Calculated properties

WC gives Ba₂CaAu₃Sn₄ (space group P4̄m2, No. 115) a density of states N(E) averaged over approximately EF ± 0.4 eV of 0.513 states/eV per atom.
DFT (r2SCAN) gives the S_C defect (next to 6 W) in NbW₂C₃ (space group P6̄m2, No. 187) (1 in 12) a density of states N(E) averaged over approximately EF ± 0.4 eV of 0.305 states/eV per atom.